β-Si3N4(0001) covered with NH2 (6.0 nm⁻²) and NH (6.0 nm⁻²), loss peak (mostly the N-H stretch of weakly hydrogen-bonded NH bonded to two Si) in the infrared difference spectrum (after less before, reacting groups only, field normal to the surface, 20 cm-1 line width) of the step N-H* + MoCl5 → N-MoCl4* + HCl, cell covering 1.5 square nanometres
functional: r2SCAN+rVV10
remark: such values missed their lab check in r2SCAN+rVV10; the product may have lower forms
harmonic wavenumber: 3395 cm-1

Cu2O(100) surface bearing 5.6 bridging OH groups per nm², representing the native oxide of copper, reaction MoCl5 → MoCl4* + Cl*, cell footprint 1.43 nm²
functional: r2SCAN+rVV10
Mo-O distance at the transition state (a bond that the reaction forms): 2.02 Å
Cl-Cu distance at the transition state (a bond that the reaction forms): 2.49 Å
Mo-Cl distance at the transition state (a bond that the reaction breaks): 3.62 Å
lower bound on the transition state's imaginary frequency: 36 cm-1

niobium–tantalum neutral-atom pair in isolation, zero of energy at infinitely separated atoms, lowest electronic state obtained
functional: scalar-relativistic Hartree-Fock
remark: not checked against measurements
interaction energy (0.35 Å apart): 10051.0 eV
interaction energy (0.4 Å apart): 6894.7 eV
interaction energy (0.45 Å apart): 4837.2 eV
interaction energy (0.5 Å apart): 3406.8 eV
interaction energy (0.6 Å apart): 1786.3 eV
interaction energy (0.7 Å apart): 1016.0 eV

slab model of the orthorhombic Pca21 HfO2 (101) surface (free-standing, 8 cation layers), polar axis c, in-plane lattice relaxed, with areas as cut, with 1 × (OH⁻ added on the positive face and H⁺ added on the negative face) per 36 Å² cell
functional: one-shot HSE06 on r2SCAN+rVV10 orbitals and geometries
remark: not checked against measurements; sensitive to the arrangement of H; the k-mesh can miss a band edge
ionisation energy (polarization's positive face): 6.98 eV
ionisation energy (polarization's negative face): 6.97 eV
electron affinity (polarization's positive face): 1.34 eV
electron affinity (polarization's negative face): 1.33 eV
calculated band gap (counting any surface states): 5.64 eV

aqueous conversion of [ScCl(H2O)7]²⁺ (square antiprismatic, singlet) to [ScCl(H2O)5]²⁺ (octahedral, singlet), any H2O consumed or released counted as liquid water
functional: ωB97M-V/SMD//B3LYP-D4 with no outer waters
remark: not checked against measurements
standard Gibbs energy change at 25 °C: -19.2 kJ/mol

chromium–krypton neutral-atom pair in isolation, zero of energy at infinitely separated atoms, lowest electronic state obtained
functional: scalar-relativistic MP2
remark: not checked against measurements; less sure, as one determinant describes the pair poorly
interaction energy (1.5 Å apart): 17.08 eV
interaction energy (1.6 Å apart): 11.83 eV

vacant O site in low-density amorphous InGaZnO4 (mass density 5.24 g/cm³), N = 168 atoms, sample 2
functional: DD-PBE0
remark: a learned potential made the glass; not checked against measurements
transition level below conduction band (+2/0, between each charge's most stable site): 0.58 eV

gas-phase dissociative electron attachment e⁻ + MoCp(CO)2(NO) → Mo(CO)2(NO)⁻ + Cp
functional: PBE0-D3(BJ)//ωB97X-D3(BJ)
remark: not checked against measurements
thermochemical threshold energy at 0 K: 3.28 eV

adsorbate-free Rh (111) facet, surface Rh atom (bonded to 9 Rh, and to O of the adsorbate; 0.1 Å above the adsorbate-free surface's top heavy atom; one of 3 alike) beside adsorbed atomic O, surface concentration Γ = 1.01 nm⁻²
functional: r2SCAN on r2SCAN+rVV10 geometries
Bader charge of Rh (ground state): 0.19 e
Bader charge of Rh (with the core hole, counting its charge): 0.05 e

amorphous InZnO_x (In/Zn = 1/1), In atom (neighbours O at 2.09, 2.12, 2.16, 2.22 and 2.58 Å; nearest metal Zn at 3.00 Å; 2.09 Å from the defect) with the most spin in its sphere at an O vacancy (charge +1; the missing O was bonded to 3 In and 1 Zn; nearest metals Zn at 1.8 Å, In at 2.1 Å, In at 2.1 Å, In at 2.9 Å and In at 3.1 Å)
functional: r2SCAN meta-GGA
remark: a learned potential made the glass; it may ionize in a larger cell; this form is never the stable one in HSE06
net s spin on the atom (in its PAW sphere): 0.049 electrons
net p spin on the atom (in its PAW sphere): 0.038 electrons
net d spin on the atom (in its PAW sphere): 0.011 electrons

the gas-phase reaction InCl2(NHMe) → InHCl2 + HN=CH2
functional: r2SCAN-D4//PBE0-D3(BJ)
remark: not checked against measurements
activation enthalpy at 298 K (one step): 151.0 kJ/mol

In2O3 glass, reaction In-O + H2O → In-OH + H-O of one molecule with one In-O bond, average of 3 typical bonds
functional: rev-vdW-DF2 on r2SCAN+rVV10 geometries
remark: the same calculation in r2SCAN+rVV10 missed its lab check on reaction energies; a learned potential made the glass; the search is unsure in glasses with a metal; many such bonds gave no path; at some sites the attacked bond doesn't fully break; at some sites it includes a lasting rearrangement of the glass
reaction energy (from the free gas and the empty glass, negative if favourable): 0.97 eV

hydrolytic cleavage by liquid water of the Si–O bond in Si(OSiH3)2(NH2)-OSiH3 (a molecular model of SiO_xN_y), 3 additional explicit water molecules, pure water, associative mechanism
functional: ωB97M-V/SMD//B3LYP-D4
remark: this method missed its lab check
electronic energy of the reactant complex relative to the separated reactants: -28.3 kJ/mol
electronic energy of the first transition state relative to the separated reactants (Si-O forms and 3 H transfers): 18.7 kJ/mol
electronic energy of the intermediate relative to the separated reactants (adduct): -77.0 kJ/mol
electronic energy of the second transition state relative to the separated reactants (Si-O breaks and H transfer): 9.3 kJ/mol
electronic energy of the product complex relative to the separated reactants: -67.1 kJ/mol

polar o-ZrO2 with 6.25% of the cations replaced by La, placed by filling adjacent cation planes normal to its b axis in turn, and 1.56% of the O sites vacant for compensation, fully relaxed Zr30La2O63 supercell, single-domain, x_1 along the long axis and x_3 along P, with P referenced to fluorite
functional: DFT (PBEsol)
remark: not checked against measurements
piezoelectric constant e33: -1.67 C/m²
piezoelectric constant e31: -1.67 C/m²
piezoelectric constant e32: -1.63 C/m²
piezoelectric constant e15: -0.36 C/m²
piezoelectric constant e24: 0.75 C/m²

the gas-phase dissociative electron attachment e⁻ + Ti(NH2)(NMe2)2 → Ti(NMe2)2 + NH2⁻
functional: r2SCAN-D4//ωB97X-D3(BJ)
remark: not checked against measurements
thermochemical threshold energy at 0 K: 3.44 eV

SrZrO3 (perovskite), +3% biaxial strain in the (001) film plane, Pnma symmetry, pseudocubic axes a ≤ b, one domain, cell shape and volume fixed, 0 K
functional: DFT-LDA
remark: not checked against measurements
permittivity between fields of ±1 MV/cm (normal to the film): 29.7
polarization induced by 1 MV/cm (normal to the film): 2.54 μC/cm²
energy density stored at 1 MV/cm (normal to the film): 1.26 J/cm³

tetragonal (P42/nmc) Hf0.5Zr0.5O2 with Bi on 12.5% of the cation sites and compensating vacancies on 3.12% of the O sites, stress-free, one quasi-random Hf14Zr14Bi4O62 cell
functional: r2SCAN meta-GGA
remark: the same calculation in r2SCAN+rVV10 missed its lab check; the tetragonal cell is distorted, and is tetragonal only on average
energy relative to the polar Pca21 phase: -6.0 meV per formula unit

amorphous SiO2 with a methylated surface, used as a model of SiOCH, having 2.8 Si-CH3 and 1.4 OH per square nanometer, reaction O-H* + RuCpEt(CO)2 → O-Ru(C5H5)(CO)2* + C2H6 (RuCpEt(CO)2 = dicarbonyl(cyclopentadienyl)(ethyl)ruthenium) at a full inhibitor layer of acetic acid (bound by AcOH + OH* → C2H3O2* + H2O; 0.7 per nm²), 1.45 nm² surface unit cell, gas-phase pressure of 10 Pa
functional: transition-state theory on ωB97M-V//r2SCAN+rVV10
remark: not checked against measurements; one patch of a glass that a learned potential made; the slab may have a lower form; with estimated vibrations
log10 of the net rate per site in s⁻¹, ignoring competing reactions (150 °C): -20.6
log10 of the net rate per site in s⁻¹, ignoring competing reactions (250 °C): -16.9
log10 of the net rate per site in s⁻¹, ignoring competing reactions (350 °C): -14.4

clean TiN(100), reaction [CH3O]* + Mo(NtBu)2(NMe2)2 → NMe2* + [CH3O]Mo(NtBu)2(NMe2) (Mo(NtBu)2(NMe2)2 = bis(tert-butylimido)bis(dimethylamido)molybdenum) at a full inhibitor layer of trimethoxy(propyl)silane (bound by Si(nPr)(OMe)3 → SiC5H13O2* + CH3O*; 1.7 per nm²), cell footprint 1.78 nm²
functional: rev-vdW-DF2//r2SCAN+rVV10
remark: not checked against measurements; a higher saddle may lie on the way; an unconfirmed saddle
transition-state energy (relative to the separated reactants): 1.41 eV

unsupported (001) nanosheet comprising 6 cationic layers of t-Hf0.5Zr0.5O2 (P42/nmc), indices based on a 3.6 × 3.6 × 5.2 Å unit cell, layered Hf/Zr ordering, bare surfaces
functional: r2SCAN+rVV10
remark: not checked against measurements
spacing between cation layers 1 and 2 (counted from the surface, mean of both faces): 2.639 Å
spacing between cation layers 2 and 3 (counted from the surface, mean of both faces): 2.614 Å
spacing between cation layers 3 and 4 (counted from the surface, mean of both faces): 2.605 Å

the gas-phase reaction GaMe2(NHtBu) → GaMe2 + NHtBu
functional: a collision-limit estimate on PBE0-D3(BJ)
remark: not checked against measurements
log10 of an upper bound on the high-pressure rate constant in s⁻¹ (200 °C): -18.3
log10 of an upper bound on the high-pressure rate constant in s⁻¹ (300 °C): -11.7
log10 of an upper bound on the high-pressure rate constant in s⁻¹ (400 °C): -7.0

rutile polymorph of TiO2, (111) film strained 25% of the way to the lattice of RuO2, space group Imma, the ideal rutile cell's axes a ≤ b, single domain at 0 K and fixed strain
functional: DFT (PBEsol)
remark: the same calculation in r2SCAN+rVV10 missed its lab check; undoped rutile TiO2 comes out much too soft
lowest principal static permittivity: 206
middle principal static permittivity: 236
highest principal static permittivity: 640

vacant O site in amorphous In–Zn oxide (In:Zn = 1:3), EF = E_CBM, μ = ½E(O2)
functional: HSE06 hybrid DFT
remark: a learned potential made the glass; not checked against measurements
standard deviation over sites of the formation energy (charge +2): 0.63 eV

[Zr(H3SiO4)2(OH)2(H2O)3](aq), pentagonal bipyramidal, singlet, ligand bound by 2 O, protonated at O ×6; ligand, in any protonation state: silicate
functional: B3LYP-D4/C-PCM with no outer waters
highest harmonic wavenumber: 3854 cm-1